DFT results

formula  functional  remark  result
lone Pd atom on a free-standing graphene sheet with a 555777-type double vacancy  rev-vdW-DF2 on r2SCAN+rVV10 geometries  not checked against measurements  penetration barrier through the sheet from the landing site 4.77 eV
single Mg atom on freestanding monolayer 1H-WSe₂ with one W and three adjacent Se atoms removed from the upper face  rev-vdW-DF2 on r2SCAN+rVV10 geometries  not checked against measurements; leaving the opening costs more  crossing barrier from the upper face to the lower face, with the landed adatom as initial state 0.40 eV; penetration barrier from below, relative to the landing site 0.05 eV
one Zr atom on suspended single-layer 1H-TaS₂ containing one Ta vacancy  r2SCAN+rVV10 on rev-vdW-DF2 geometries  not checked against measurements; a trap on the path costs more to leave; leaving the opening costs more; noisy, as this method makes the sheet falsely magnetic  penetration barrier through the sheet from the landing site 0.00 eV
1H-WS₂ monolayer, free-standing, with one top-side S point vacancy and one Ta atom  HSE06+rVV10 on r2SCAN+rVV10 geometries  not checked against measurements; from below, a trap on the path costs more to leave  crossing barrier from the upper face to the lower face, with the landed adatom as initial state 4.36 eV; penetration barrier from below, relative to the landing site 0.83 eV
lone niobium atom on a free-standing one-layer h-BN membrane with a 21.8° pentagon/heptagon tilt grain boundary of the B-B bonded type  r2SCAN+rVV10  not checked against measurements; assumes that the spin changes freely  crossing barrier from the upper face to the lower face, with the landed adatom as initial state 2.78 eV; penetration barrier from below, relative to the landing site 2.69 eV
isolated Li adatom on free-standing 1H-phase monolayer MoS₂ with one S vacancy in the top surface, strained biaxially by +4% (tensile)  r2SCAN+rVV10  not checked against measurements; assumes that the spin changes freely  crossing barrier from the upper face to the lower face, with the landed adatom as initial state 3.38 eV; penetration barrier from below, relative to the landing site 3.48 eV
one gold atom on free-standing graphene with a six-atom hole (one ring) whose 6 rim atoms each carry one fluorine atom  HSE06+rVV10 on r2SCAN+rVV10 geometries  not checked against measurements  penetration barrier through the sheet from the landing site 1.96 eV
single Au atom on freestanding monolayer 1H-MoS₂ with one Mo and three adjacent S atoms removed from the upper face  HSE06+rVV10 on r2SCAN+rVV10 geometries  not checked against measurements; a trap on the path costs more to leave; from below, a trap on the path costs more to leave; leaving the opening costs more  crossing barrier from the upper face to the lower face, with the landed adatom as initial state 0.17 eV; penetration barrier from below, relative to the landing site 0.10 eV
In adatom on free-standing 1H-MoSe₂ monolayer with a MoSe_6 vacancy, one Mo removed with all six nearest Se  r2SCAN+rVV10  not checked against measurements; the empty opening is metastable; the atom falls into the opening, which then holds it; a hop in from further out wasn't calculated; leaving the opening costs more  penetration barrier through the sheet from the landing site 0.00 eV
single Mg atom on free-standing graphene with a C monovacancy  r2SCAN+rVV10  not checked against measurements  penetration barrier through the sheet from the landing site 2.81 eV
one Co atom on free-standing pristine monolayer GaSe  r2SCAN+rVV10  not checked against measurements; a trap on the path costs more to leave  penetration barrier through the sheet from the landing site 0.04 eV
one Pd atom on defect-free freestanding single-layer 1T-SnS₂  rev-vdW-DF2 on r2SCAN+rVV10 geometries  not checked against measurements  penetration barrier through the sheet from the landing site 2.03 eV
single K atom on freestanding graphene with a four-atom vacancy (one C atom and its three neighbours missing)  r2SCAN+rVV10  not checked against measurements  penetration barrier through the sheet from the landing site 3.09 eV
Ni adatom on a free-standing 1H-NbS₂ monolayer with a V_S2 column vacancy (top and bottom S of the same column missing)  RPBE on rev-vdW-DF2 geometries  not checked against measurements  penetration barrier through the sheet from the landing site 1.19 eV
one K atom on a perfect, vacancy-free 1H-WSe₂ ML sheet (freestanding)  rev-vdW-DF2 on r2SCAN+rVV10 geometries  not checked against measurements  penetration barrier through the sheet from the landing site 8.25 eV
one gold atom on an unsupported InSe monolayer with one selenium vacancy on the upper side  rev-vdW-DF2 on r2SCAN+rVV10 geometries  not checked against measurements  crossing barrier from the upper face to the lower face, with the landed adatom as initial state 1.79 eV; penetration barrier from below, relative to the landing site 0.07 eV
one Li atom on free-standing monolayer 1H-MoSe2 with O in place of one Se of the upper face  r2SCAN+rVV10  not checked against measurements  crossing barrier from the upper face to the lower face, with the landed adatom as initial state 3.75 eV; penetration barrier from below, relative to the landing site 3.21 eV
one Li atom on defect-free freestanding single-layer 1T-PtS₂  rev-vdW-DF2 on r2SCAN+rVV10 geometries  not checked against measurements  penetration barrier through the sheet from the landing site 2.54 eV
one Sb atom on a perfect, vacancy-free 1H-MoTe₂ ML sheet (freestanding)  r2SCAN+rVV10  not checked against measurements  penetration barrier through the sheet from the landing site 2.88 eV
one Ni atom on free-standing graphene with a divacancy whose 4 rim atoms each carry one H  rev-vdW-DF2 on r2SCAN+rVV10 geometries  not checked against measurements; a trap on the path costs more to leave; leaving the opening costs more  penetration barrier through the sheet from the landing site 0.33 eV
isolated Sc atom on a suspended pristine GaS monolayer  RPBE on r2SCAN+rVV10 geometries  not checked against measurements; a trap on the path costs more to leave; the highest hop lies on one face, not in the crossing  penetration barrier through the sheet from the landing site 0.25 eV
one Au atom on defect-free freestanding single-layer 1T-TiS₂  HSE06+rVV10 on r2SCAN+rVV10 geometries  not checked against measurements  penetration barrier through the sheet from the landing site 1.77 eV
one Sr atom on defect-free freestanding single-layer 1T-TiS₂  HSE06+rVV10 on r2SCAN+rVV10 geometries  not checked against measurements  penetration barrier through the sheet from the landing site 4.92 eV
one Pt atom on free-standing monolayer graphene with a pore from four removed atoms (one C and its three nearest neighbours) edged by 6 atoms each bearing one H  HSE06+rVV10 on r2SCAN+rVV10 geometries  not checked against measurements; an electronic state is unsure; leaving the opening costs more  penetration barrier through the sheet from the landing site 0.98 eV
one Li atom on free-standing monolayer h-BN with a six-atom hole (one ring) whose 6 rim atoms each carry one H  RPBE on r2SCAN+rVV10 geometries  not checked against measurements  penetration barrier through the sheet from the landing site 0.39 eV
one Cr atom on a perfect, vacancy-free 1H-MoTe₂ ML sheet (freestanding)  HSE06+rVV10 on r2SCAN+rVV10 geometries  not checked against measurements; the top is a crossing of two electronic states; a trap on the path costs more to leave; assumes that the spin changes freely  penetration barrier through the sheet from the landing site 1.40 eV
one Re atom on free-standing monolayer h-BN with a six-atom hole (one ring)  r2SCAN+rVV10  not checked against measurements; the atom falls into the opening, which then holds it; leaving the opening costs more  penetration barrier through the sheet from the landing site 0.00 eV
single W atom on unsupported pristine trigonal-prismatic (1H) monolayer MoS₂ at 2% equibiaxial tensile strain  rev-vdW-DF2 on r2SCAN+rVV10 geometries  not checked against measurements  penetration barrier through the sheet from the landing site 1.87 eV
isolated Hf atom on a suspended pristine GaSe monolayer  HSE06+rVV10 on r2SCAN+rVV10 geometries  not checked against measurements; a trap on the path costs more to leave; the highest hop lies on one face, not in the crossing; assumes that the spin changes freely  penetration barrier through the sheet from the landing site 0.07 eV
Sn adatom on free-standing 1L 1H-WSe₂ with one top-face Se atom exchanged for O  HSE06+rVV10 on r2SCAN+rVV10 geometries  not checked against measurements; assumes that the spin changes freely  crossing barrier from the upper face to the lower face, with the landed adatom as initial state 4.60 eV; penetration barrier from below, relative to the landing site 4.34 eV
one Pd atom on free-standing monolayer 1H-MoS2 with two neighbouring S vacancies in the upper face  RPBE on r2SCAN+rVV10 geometries  not checked against measurements  crossing barrier from the upper face to the lower face, with the landed adatom as initial state 4.85 eV; penetration barrier from below, relative to the landing site 3.33 eV
Sb adatom on free-standing graphene with a divacancy having 4 edge C atoms substituted by O  rev-vdW-DF2 on r2SCAN+rVV10 geometries  not checked against measurements; assumes that the spin changes freely  penetration barrier through the sheet from the landing site 1.45 eV